Relaxed structures from a DFT study of F on O's site next to Mg on Si's site in SiO2 (P3221)

They can include metastable forms and reference structures, such as a clean host or a free molecule. Learned potentials proposed many of the starting structures, and made any amorphous part.

A periodic cell (FMgO95Si47, charge -1), relaxed in HSE06:
144
Lattice="-12.2981 4.2602 0 -2.4596 -12.7805 0 7.3788 4.2602 10.8321" pbc="T T T"
Si -13.471 -6.289 0.009
Si -8.555 -6.267 0.002
Si -6.042 -2.003 0.042
Si -1.114 -1.977 0.021
Si -11.039 -1.985 0.084
O -4.616 -10.296 0.635
O -2.134 -6.161 0.589
O -7.101 -6.013 0.645
O -7.006 2.536 0.589
O -11.94 2.572 0.578
O -12.02 -6.04 0.658
O -9.558 -1.752 0.685
O -4.601 -1.742 0.709
O -4.638 -6.768 1.138
O -4.603 1.749 1.134
O -9.461 1.886 1.125
O -2.184 -11.054 1.159
O -9.554 -6.759 1.168
O -12.019 -2.559 1.215
O -7.081 -2.492 1.173
O -2.118 -2.44 1.201
Si -10.962 1.954 1.745
Si -3.64 -10.835 1.807
Si -1.221 -6.684 1.844
Si -11.01 -6.526 1.813
Si -6.077 -6.498 1.793
Si -8.536 -2.247 1.818
Si -6.054 2.015 1.779
Si -3.569 -2.23 1.863
O -11.423 0.553 2.232
O -1.755 -8.173 2.27
O -1.715 0.56 2.421
O -6.613 0.652 2.43
O -11.517 -7.897 2.469
O -6.593 -7.87 2.459
O -9.035 -3.639 2.462
O -4.082 -3.637 2.452
O -5.991 -5.361 2.932
O 1.381 -1.173 2.927
O -5.978 3.129 2.944
O -3.609 -9.779 3.025
O -10.922 -5.395 2.964
O -8.441 -1.147 2.989
O -3.554 -1.13 3.044
O -1.32 -5.784 3.11
Mg -0.423 -4.207 3.459
Si -2.621 -8.614 3.555
Si -7.533 -8.498 3.605
Si -9.979 -4.266 3.601
Si -5.015 -4.266 3.601
Si -7.515 0.012 3.606
Si -10.013 4.218 3.591
Si -2.628 0.042 3.655
O -3.535 -7.459 4.21
O -8.49 -7.362 4.228
O -10.913 -3.117 4.249
O -3.587 1.233 4.19
O -5.93 -3.116 4.263
O -1.368 -2.906 4.341
O -8.452 1.123 4.285
O 1.351 1.091 4.257
O -1.67 -9.184 4.734
O -6.563 -0.615 4.747
O -9.064 -4.878 4.783
O -4.127 -4.947 4.752
O -9.063 3.626 4.758
O -4.168 3.691 4.8
F 0.879 -4.927 4.891
O -1.732 -0.396 4.917
Si -8.549 -6.27 5.412
Si -3.601 -6.336 5.362
Si -6.022 -1.982 5.401
Si 1.272 2.217 5.403
Si -8.562 2.256 5.425
Si -3.646 2.291 5.405
Si 1.348 -6.346 5.463
Si -1.226 -1.852 5.468
O -7.098 -6.052 6.066
O -2.179 -6.095 6.075
O -9.498 -1.824 6.066
O -4.588 -1.683 6.057
O 0.281 -1.655 6.07
O -7.121 2.513 6.093
O -2.206 2.522 6.085
O 2.722 2.466 6.067
O -4.636 -6.829 6.51
O -4.658 1.767 6.549
O 0.303 -6.773 6.587
O -7.028 -2.504 6.557
O 2.711 -2.496 6.568
O 0.253 1.749 6.564
O -7.105 6.007 6.556
O -2.117 -2.256 6.778
Si -6.058 -6.542 7.203
Si -1.164 -6.545 7.229
Si -8.474 -2.301 7.221
Si 1.258 -2.212 7.209
Si -6.093 2.018 7.231
Si -1.192 2.003 7.226
Si 3.746 1.99 7.215
Si -3.628 -2.147 7.271
O -4.153 -3.559 7.832
O 0.734 -3.604 7.839
O -1.619 -7.936 7.889
O -9.003 -3.677 7.859
O -6.601 0.637 7.883
O -1.73 0.647 7.901
O 3.248 0.617 7.882
O -4.125 4.893 7.91
O -5.942 -5.392 8.326
O -1.084 -5.406 8.365
O 3.861 -5.432 8.361
O 1.379 -1.136 8.41
O -6.002 3.143 8.38
O -1.067 3.123 8.383
O 3.84 3.13 8.353
O -3.683 -1.055 8.46
Si 2.329 -8.532 9.014
Si -0.159 -4.256 9.011
Si -5.038 -4.24 8.99
Si -7.53 -0.019 9.026
Si -0.12 4.243 9.038
Si -2.663 0.034 9.067
Si 2.337 -0.017 9.052
Si -5.073 4.269 9.062
O 1.398 -7.372 9.631
O -6.003 -3.155 9.686
O 3.78 -3.179 9.654
O -1.095 -3.145 9.698
O 1.431 1.127 9.729
O -3.556 1.182 9.731
O -6.016 5.409 9.697
O -1.031 5.412 9.657
O 0.8 -4.89 10.148
O -4.033 -4.845 10.09
O -6.603 -0.658 10.174
O 3.293 -0.659 10.176
O -1.705 -0.637 10.181
O -4.166 3.636 10.225
O 0.807 3.62 10.201
O 5.695 3.639 10.187
Si 1.316 -6.266 10.805
Si 3.777 -2.056 10.818
Si -1.093 6.568 10.787

A periodic cell (FMgO95Si47, charge +1), relaxed in HSE06:
144
Lattice="-12.2981 4.2602 0 -2.4596 -12.7805 0 7.3788 4.2602 10.8321" pbc="T T T"
Si -1.221 -1.997 0.049
Si -6.004 -10.498 0.063
Si -8.444 2.19 0.064
O -11.923 -6.379 0.173
O -4.528 -10.271 0.648
O -2.272 -5.969 0.598
O -12.031 2.471 0.628
O -7.119 -5.979 0.688
O -4.679 -1.812 0.66
O -7.002 2.359 0.732
O -9.781 -1.742 0.809
Mg -13.281 -5.034 0.984
O -12.249 -2.776 0.957
O -7.225 -2.455 1.047
O -9.486 -6.989 1.065
O -4.678 -6.72 1.152
O -2.193 -2.51 1.224
O -9.547 1.82 1.173
O -4.516 1.765 1.247
O -2.065 -10.668 1.592
Si -10.98 -6.777 1.563
Si -1.291 -6.5 1.743
Si -6.121 -6.511 1.84
Si -8.619 -2.258 1.81
Si -3.664 -2.267 1.825
Si -11.02 2.004 1.79
Si -3.594 -10.688 1.923
Si -5.978 1.926 1.894
O -11.565 -8.008 2.358
O -1.855 -7.914 2.361
O -9.082 -3.688 2.395
O -11.498 0.598 2.412
O -6.628 -7.902 2.452
O -11.078 -5.394 2.456
O -4.195 -3.65 2.453
O -6.489 0.536 2.531
O -1.694 0.671 2.47
O -1.035 -5.445 2.893
O -6.027 -5.428 3.028
O -8.45 -1.175 2.987
O 1.294 -1.158 2.973
O -3.568 -1.142 2.969
O -5.947 3.06 3.044
O -3.846 -9.541 3.09
Si -10.107 -4.403 3.403
Si -0.092 -4.317 3.576
Si -5.115 -4.245 3.629
Si -7.51 -0.039 3.64
Si -2.582 -0.034 3.602
Si -10.039 4.232 3.579
Si -7.445 -8.585 3.664
Si -2.772 -8.5 3.655
O -11.039 -3.302 4.129
O -6.087 -3.117 4.242
O -8.455 1.129 4.22
O -1.045 -3.239 4.277
O -3.522 1.033 4.349
O 1.42 1.154 4.252
O -8.326 -7.492 4.435
O -3.54 -7.281 4.36
O -9.247 -5.136 4.543
O -1.71 -9.142 4.681
O 0.863 -5.023 4.657
O -1.589 -0.702 4.687
O -9.056 3.63 4.699
O -3.973 3.584 4.749
O -4.148 -4.785 4.799
O -6.651 -0.641 4.863
Si 1.283 -6.435 5.305
Si -1.096 -2.06 5.378
Si -6.096 -2.034 5.437
Si -3.539 2.205 5.441
Si -8.497 2.275 5.352
Si 1.324 2.298 5.378
Si -8.554 -6.279 5.456
Si -3.651 -6.139 5.504
O -7.023 2.556 5.935
O -9.55 -2.002 5.962
O 0.37 -1.853 6.009
O -4.612 -1.843 6.02
O 2.778 2.601 6.003
O -2.193 -5.905 6.137
O -2.098 2.424 6.109
O -7.196 -5.805 6.219
O 0.243 -6.847 6.46
O -7.061 -2.532 6.633
O -2.114 -2.48 6.554
O 2.855 -2.459 6.575
O -4.587 1.791 6.598
O 0.377 1.802 6.58
O -7.113 6.054 6.615
O -4.702 -6.521 6.67
Si -6.057 2.116 7.14
Si -1.143 -6.504 7.205
Si -8.55 -2.301 7.192
Si 1.375 -2.277 7.193
Si -3.561 -2.198 7.182
Si 3.722 2.079 7.211
Si -1.067 1.985 7.258
Si -6.127 -6.228 7.377
O -1.725 -7.862 7.834
O 3.161 0.702 7.823
O -6.657 0.781 7.829
O 0.946 -3.678 7.864
O -1.497 0.595 7.944
O 3.278 -7.881 7.966
O -4.003 -3.506 8
O -4.122 5.171 8.079
O 3.784 -5.316 8.244
O -3.535 -0.99 8.238
O -5.991 3.285 8.239
O 1.361 -1.129 8.328
O -0.929 -5.429 8.38
O -1.05 3.108 8.411
O 3.792 3.191 8.376
O -5.962 -5.072 8.541
Si -7.687 0.152 8.863
Si -0.013 -4.276 9.017
Si -2.553 0.014 9.003
Si 2.239 0.054 8.97
Si -0.127 4.269 9.027
Si 2.281 -8.493 9.079
Si -5.122 4.364 9.051
Si -4.818 -4.138 9.216
O -0.954 -3.089 9.571
O 3.693 -3.051 9.624
O -3.486 1.171 9.626
O 1.286 1.164 9.63
O 1.368 -7.331 9.703
O -1.091 5.34 9.735
O -6.139 5.4 9.727
F -6.712 -0.41 10.044
O -3.834 -4.918 10.196
O -1.786 -0.703 10.228
O 3.163 -0.548 10.154
O -4.302 3.596 10.223
O 0.86 3.685 10.156
O 0.843 -4.851 10.254
O -5.471 -2.973 10.278
O 5.629 3.64 10.252
Si -1.122 -2.057 10.785
Si 3.638 -1.93 10.795
Si -3.735 2.218 10.81
Si 1.259 2.272 10.803

A periodic cell (FMgO95Si47, charge +2, net moment 1 μB), relaxed in HSE06:
144
Lattice="-12.2981 4.2602 0 -2.4596 -12.7805 0 7.3788 4.2602 10.8321" pbc="T T T"
Si -6.065 -10.525 0.024
Si -1.224 -2.001 0.053
Si -8.45 2.186 0.061
O -11.952 -6.409 0.208
O -4.561 -10.297 0.617
O -2.273 -5.958 0.615
O -4.685 -1.816 0.647
O -12.039 2.481 0.645
O -7.105 -5.985 0.667
O -7.005 2.354 0.727
O -9.787 -1.736 0.825
O -12.252 -2.792 0.932
Mg -13.047 -4.852 0.976
O -7.231 -2.462 1.045
O -9.475 -6.965 1.081
O -4.668 -6.738 1.162
O -2.199 -2.53 1.217
O -4.523 1.743 1.245
O -9.55 1.819 1.175
O -2.084 -10.603 1.547
Si -10.965 -6.783 1.581
Si -1.275 -6.471 1.742
Si -6.12 -6.518 1.831
Si -8.619 -2.262 1.817
Si -3.676 -2.289 1.807
Si -11.017 2.012 1.798
Si -3.719 -10.723 1.901
Si -5.992 1.911 1.895
O -11.535 -8.005 2.395
O -6.622 -7.92 2.428
O -1.796 -7.914 2.368
O -11.125 -5.36 2.419
O -9.092 -3.696 2.391
O -4.212 -3.667 2.436
O -11.494 0.617 2.441
O -6.501 0.524 2.532
O -1.677 0.634 2.47
O -1.002 -5.447 2.903
O -6.042 -5.441 3.025
O -8.456 -1.187 3.001
O -3.573 -1.16 2.953
O 1.298 -1.129 2.965
O -5.941 3.045 3.042
O -3.666 -9.59 3.053
Si -10.116 -4.399 3.404
Si -7.433 -8.599 3.648
Si -5.128 -4.254 3.62
Si -0.074 -4.311 3.604
Si -2.595 -0.078 3.616
Si -7.519 -0.045 3.648
Si -10.025 4.231 3.604
Si -2.688 -8.463 3.682
O -11.035 -3.3 4.143
O -6.09 -3.123 4.24
O -8.46 1.133 4.22
O 1.425 1.194 4.211
O -1.054 -3.262 4.31
O -3.507 1.03 4.325
O -8.303 -7.514 4.434
O -3.551 -7.306 4.351
O -9.276 -5.184 4.52
O -1.651 -9.116 4.708
O 0.884 -5.021 4.677
O -1.597 -0.729 4.693
O -9.077 3.626 4.745
O -3.927 3.568 4.704
O -4.149 -4.801 4.776
O -6.659 -0.645 4.872
Si 1.295 -6.434 5.327
Si -8.551 -6.3 5.448
Si -1.109 -2.083 5.408
Si -6.098 -2.04 5.436
Si -3.53 2.196 5.43
Si -8.506 2.257 5.374
Si 1.354 2.297 5.39
Si -3.66 -6.144 5.498
O -9.542 -2.008 5.989
O 0.358 -1.856 6.026
O -4.61 -1.842 6.012
O -7.033 2.531 5.958
O 2.809 2.57 6.007
O -2.192 -5.931 6.11
O -2.08 2.403 6.083
O -7.2 -5.802 6.21
O 0.246 -6.848 6.472
O -7.05 -2.545 6.64
O -2.132 -2.492 6.584
O 2.844 -2.489 6.588
O -4.583 1.797 6.582
O 0.39 1.8 6.571
O -7.094 6.015 6.615
O -4.707 -6.515 6.667
Si -1.151 -6.515 7.199
Si -8.533 -2.313 7.211
Si 1.366 -2.292 7.205
Si -3.583 -2.184 7.198
Si -1.057 1.98 7.248
Si 3.746 2.039 7.219
Si -6.049 2.103 7.152
Si -6.137 -6.232 7.371
O -1.73 -7.874 7.827
O 3.166 0.67 7.827
O 0.925 -3.694 7.865
O -1.481 0.59 7.935
O -6.615 0.76 7.863
O 3.295 -7.895 7.983
O -4.066 -3.455 8.052
O -4.121 5.159 8.063
O -3.548 -0.958 8.234
O 3.822 -5.34 8.282
O 1.357 -1.15 8.344
O -5.984 3.272 8.25
O -0.968 -5.432 8.373
O -1.06 3.107 8.396
O 3.818 3.152 8.383
O -5.984 -5.087 8.553
Si -7.655 0.139 8.888
Si -0.049 -4.281 9.007
Si -2.543 0.024 8.994
Si 2.234 0.039 8.977
Si -0.136 4.265 9.021
Si -5.121 4.367 9.045
Si 2.287 -8.516 9.077
Si -4.859 -4.146 9.244
O -0.981 -3.094 9.574
O 3.721 -3.064 9.643
O -3.471 1.187 9.619
O 1.281 1.156 9.623
O 1.348 -7.356 9.678
O -1.098 5.342 9.726
O -6.131 5.416 9.714
F -6.696 -0.424 10.102
O -3.852 -4.915 10.208
O 0.809 -4.868 10.243
O -1.794 -0.699 10.226
O 3.156 -0.557 10.166
O -4.309 3.61 10.236
O 0.845 3.679 10.152
O 5.625 3.652 10.282
O -5.532 -3.017 10.374
Si -1.119 -2.049 10.779
Si 3.64 -1.934 10.803
Si -3.719 2.235 10.797
Si 1.25 2.264 10.796

A periodic cell (FMgO95Si47, net moment 1 μB), relaxed in HSE06:
144
Lattice="-12.2981 4.2602 0 -2.4596 -12.7805 0 7.3788 4.2602 10.8321" pbc="T T T"
Si -6.022 -10.491 0.022
Mg -13.513 -6.329 0.012
Si -3.661 -6.205 0.002
Si -11.024 -2.058 0.006
Si -6.089 -1.985 -0.001
Si -1.167 -1.996 0.016
O -2.179 -6.043 0.602
O -7.085 2.525 0.634
O -4.57 -10.258 0.665
O -7.061 -5.994 0.679
O -11.745 -5.773 0.741
O -9.586 -1.794 0.677
O -4.642 -1.775 0.668
O -12.015 2.499 0.661
O -12.046 -2.576 1.143
O -7.104 -2.503 1.138
O -9.479 -6.836 1.16
O -4.621 -6.73 1.18
O -2.182 -2.486 1.172
O -9.54 1.797 1.157
O -4.61 1.824 1.159
O -2.154 -11.004 1.516
Si -6.069 -6.509 1.844
Si -1.196 -6.548 1.787
Si -8.539 -2.252 1.813
Si -3.637 -2.276 1.828
Si -10.996 2.007 1.803
Si -6.074 2.034 1.788
Si -3.644 -10.763 1.919
Si -10.848 -6.539 1.925
O -11.546 -7.877 2.433
O -1.743 -7.928 2.409
O -11.494 0.611 2.44
O -6.579 0.646 2.434
O -6.594 -7.893 2.467
O -4.133 -3.677 2.456
O -9.027 -3.635 2.483
O -1.87 0.663 2.473
O -1.084 -5.412 2.926
O -6.005 -5.407 3.015
O -3.601 -1.195 3.024
O -8.438 -1.124 2.96
O 1.358 -1.14 2.969
O -6.025 3.148 2.957
O -3.725 -9.605 3.07
O -10.799 -5.459 3.099
Si -7.532 -8.52 3.621
Si -2.667 -8.522 3.605
Si -5.063 -4.26 3.641
Si -0.148 -4.274 3.582
Si -7.493 0.014 3.601
Si -10.025 4.275 3.601
Si -9.902 -4.243 3.685
Si -2.69 -0.023 3.654
O -3.501 -7.299 4.228
O -1.071 -3.126 4.227
O -8.465 -7.368 4.26
O -10.88 -3.134 4.298
O -5.995 -3.102 4.253
O -8.432 1.144 4.262
O 1.369 1.134 4.3
O -3.637 1.063 4.372
O -1.701 -9.14 4.745
O 0.77 -4.904 4.75
O -9.052 3.654 4.727
O -4.156 -4.862 4.829
O -8.946 -4.843 4.828
O -6.546 -0.602 4.752
O -1.669 -0.628 4.75
O -4.153 3.615 4.775
Si -8.503 -6.268 5.444
Si 1.297 -6.256 5.437
Si -3.606 -6.248 5.437
Si -6.056 -1.986 5.417
Si -1.133 -2.002 5.385
Si -8.521 2.293 5.386
Si 1.284 2.281 5.425
Si -3.639 2.25 5.457
O 0.329 -1.761 6.023
O -7.066 2.592 6.013
O -7.047 -6.096 6.087
O -2.164 -5.988 6.1
O -4.615 -1.787 6.1
O -9.564 -1.72 6.106
O -2.181 2.487 6.09
O 2.738 2.54 6.07
O -4.598 -6.868 6.546
O -7.107 -2.458 6.542
O 0.286 -6.769 6.576
O -2.119 -2.495 6.552
O 2.794 -2.457 6.572
O 0.287 1.79 6.594
O -7.095 6.048 6.571
O -4.637 1.818 6.651
Si -6.032 -6.612 7.23
Si -1.155 -6.508 7.243
Si -8.536 -2.253 7.229
Si -3.576 -2.33 7.216
Si 1.324 -2.232 7.199
Si -1.166 2.009 7.248
Si 3.751 2.04 7.22
Si -6.113 2.083 7.203
O -3.993 -3.775 7.778
O 0.827 -3.62 7.848
O -6.71 0.694 7.78
O -1.684 -7.885 7.884
O 3.248 -7.887 7.875
O -1.668 0.619 7.893
O 3.24 0.655 7.865
O -4.136 4.801 7.874
O -5.904 -5.517 8.381
O -1.028 -5.396 8.402
O 3.823 -5.397 8.413
O -3.492 -1.219 8.398
O 1.379 -1.111 8.361
O -6.085 3.144 8.411
O -1.093 3.129 8.407
O 3.83 3.153 8.383
Si -5.036 -4.268 8.935
Si -7.678 0.14 8.914
Si 2.317 -8.503 9.041
Si -0.085 -4.253 9.02
Si -2.598 -0.042 9.032
Si 2.294 0.042 9.015
Si -5.088 4.243 9.049
Si -0.161 4.28 9.043
O -5.96 -3.077 9.343
O 3.704 -3.031 9.623
O 1.352 1.18 9.647
O 1.401 -7.358 9.696
O -1.017 -3.109 9.667
O -3.556 1.081 9.68
O -5.995 5.401 9.693
O -1.095 5.423 9.677
F -6.688 -0.342 10.107
O 0.864 -4.851 10.176
O -4.136 -4.836 10.18
O -1.67 -0.639 10.215
O 3.209 -0.558 10.208
O -4.176 3.578 10.199
O 5.702 3.635 10.189
O 0.775 3.665 10.206
Si -1.107 -2.009 10.83
Si -1.167 6.564 10.819

A periodic cell (FMgO95Si47, net moment 1 μB), relaxed in HSE06:
144
Lattice="-12.2981 4.2602 0 -2.4596 -12.7805 0 7.3788 4.2602 10.8321" pbc="T T T"
Si -11.041 -2.04 0.035
Si -6.057 -1.989 0.043
Si -1.166 -1.995 0.016
Si -8.534 2.276 0.005
O -2.125 -6.199 0.521
O -7.072 -6.015 0.619
O -11.997 2.532 0.617
O -4.64 -10.242 0.652
O -12.021 -6.037 0.661
O -9.588 -1.774 0.687
O -4.626 -1.71 0.724
O -7.081 2.505 0.65
O -2.203 -11.056 1.109
O -4.624 -6.776 1.125
O -9.534 -6.718 1.137
O -4.632 1.776 1.118
O -12.021 -2.627 1.166
O -7.094 -2.481 1.174
O -2.159 -2.486 1.182
O -9.546 1.83 1.18
Si -3.645 -10.824 1.787
Si -1.236 -6.762 1.764
Si -10.98 -6.496 1.798
Si -6.069 -6.519 1.777
Si -8.546 -2.243 1.819
Si -6.069 2.009 1.803
Si -10.996 2.13 1.806
Si -3.599 -2.238 1.858
O -1.789 -8.229 2.215
O -6.607 -7.888 2.432
O -4.109 -3.643 2.45
O -1.739 0.558 2.364
O -11.44 -7.874 2.48
O -9.022 -3.626 2.491
O -6.581 0.631 2.462
O 0.812 -3.463 2.588
O -5.989 -5.402 2.936
O 1.347 -0.974 2.912
O -1.347 -5.865 3.036
O -10.909 -5.375 2.956
O -8.478 -1.111 2.966
O -5.992 3.125 2.962
O -3.584 -9.824 3.054
O -3.527 -1.163 3.062
Si -2.626 -8.617 3.541
Si -7.535 -8.498 3.6
Mg -0.452 -4.424 3.629
Si -9.961 -4.269 3.621
Si -5.034 -4.289 3.596
Si -7.516 0.003 3.618
Si -2.63 0.059 3.615
Si -9.955 4.323 3.62
O -3.551 -7.456 4.179
O -8.487 -7.362 4.232
O -1.105 -2.796 4.186
O -3.585 1.232 4.174
O -5.96 -3.153 4.261
O -10.911 -3.132 4.28
O -8.444 1.134 4.284
O 1.43 1.204 4.276
O -1.642 -9.097 4.736
O -4.101 -4.941 4.736
O -9.051 -4.883 4.801
O -6.597 -0.659 4.765
O -9.061 3.634 4.764
O -4.156 3.696 4.788
O -1.692 -0.364 4.865
F 0.854 -4.99 4.981
Si -3.592 -6.343 5.343
Si -8.537 -6.279 5.426
Si -6.039 -2.025 5.405
Si -1.134 -1.775 5.42
Si -8.543 2.266 5.426
Si -3.636 2.295 5.389
Si 1.317 2.322 5.425
Si 1.36 -6.419 5.538
O -2.139 -6.095 6.016
O -4.595 -1.741 6.048
O -7.08 -6.08 6.072
O -9.489 -1.858 6.108
O 0.321 -1.589 6.086
O -7.102 2.526 6.086
O -2.192 2.524 6.061
O 2.76 2.564 6.098
O -4.604 -6.819 6.515
O -4.642 1.761 6.533
O 0.3 -6.837 6.647
O -7.018 -2.555 6.577
O 2.73 -2.487 6.569
O -2.117 -2.384 6.559
O 0.289 1.833 6.566
O -7.094 6.011 6.576
Si -6.032 -6.545 7.21
Si -1.185 -6.547 7.231
Si -3.58 -2.212 7.208
Si 1.288 -2.198 7.224
Si -6.073 2.018 7.219
Si -1.173 2.029 7.207
Si 3.76 2.012 7.236
Si -8.451 -2.335 7.256
O 0.722 -3.593 7.802
O -1.661 0.636 7.846
O -1.708 -7.902 7.902
O -8.993 -3.705 7.891
O -4.063 -3.604 7.855
O -6.595 0.64 7.867
O 3.223 0.632 7.861
O -4.074 4.893 7.945
O -5.927 -5.375 8.314
O -1.106 -5.379 8.336
O 3.89 -5.455 8.379
O -3.544 -1.103 8.376
O 1.388 -1.139 8.433
O -5.971 3.142 8.368
O -1.112 3.121 8.396
O 3.847 3.116 8.408
Si 2.325 -8.527 9.046
Si -5.018 -4.236 8.992
Si -0.17 -4.237 8.985
Si -7.521 -0.012 9.015
Si -2.596 0.031 9.011
Si 2.341 -0.001 9.055
Si -0.175 4.245 9.059
Si -5.056 4.266 9.065
O 1.404 -7.352 9.643
O 3.757 -3.181 9.613
O -5.97 -3.114 9.645
O -3.53 1.171 9.649
O -1.098 -3.108 9.655
O 1.434 1.137 9.737
O -6.007 5.413 9.682
O -1.106 5.381 9.714
O 0.78 -4.87 10.126
O -4.103 -4.871 10.16
O -6.581 -0.624 10.17
O -1.658 -0.595 10.165
O 3.307 -0.648 10.167
O 0.782 3.628 10.198
O 5.685 3.649 10.228
O -4.194 3.62 10.268
Si 1.302 -6.235 10.805
Si 3.767 -2.064 10.783
Si -6.086 -2.009 10.822
Si -1.149 -1.979 10.807
